First-principles data

Calculations on the reaction C2H5* + H2O → C2H6O + H* at a full inhibitor layer of iodoethane (bound by EtI → C2H5* + I*; 1.7 per nm²) on a-HfO2 slab with 6.7 surface OH per nm² (surface cell area 1.19 nm², p = 10 Pa) with transition-state theory on ωB97M-V//r2SCAN+rVV10 (remark: r2SCAN+rVV10 missed its lab check on layers' densities and losses; one patch of a glass that a learned potential made) yield an Arrhenius activation energy of the reaction from the adsorbed state at 250 °C of 2.14 eV, a log10 of the forward rate constant from the adsorbed state (s⁻¹) at 250 °C of -8.1, a log10 of the reverse rate constant in s⁻¹ at 250 °C of -7.4 and a log10 of the reactive sticking probability at 250 °C of -17.5.
Calculations on the reaction Y(MeCp)3 → C18H20Y* + H* (by C-H scission, with the H going to the surface's N; Y(MeCp)3 = tris(methylcyclopentadienyl)yttrium) on TiN(100) (clean surface) (surface cell area 1.16 nm², p = 10 Pa) with transition-state theory on rev-vdW-DF2//r2SCAN+rVV10 (remark: this method missed its lab check on sticking probabilities; with estimated vibrations) yield a log10 of the forward rate constant from the adsorbed state (s⁻¹) at 250 °C of 1.6.